According to r²SCAN+rVV10, triclinic NaAlSiTeSe2S in P1, triclinic has a bulk modulus of 18 GPa.